DFT results

crystal, case, method, result
one K atom on free-standing monolayer 1T-HfS2 with one S vacancy in the upper face, where it lands from above, r2SCAN+rVV10, q_Bader(K) 0.88 e; site-projected moment of K (Hirshfeld scheme) 0.07 Bohr magnetons; total spin moment M_tot 1 Bohr magnetons; minimum K–S distance 3.25 Å; minimum K–Hf distance 3.96 Å
bare Rh(111), "O atom (bonded to H and C) of intact adsorbed acetic acid, coverage 1.01 per nm²", RPBE ΔSCF on r2SCAN+rVV10 geometries, BE(O 1s) relative to the Fermi edge with single-line experimental calibration 533.04 eV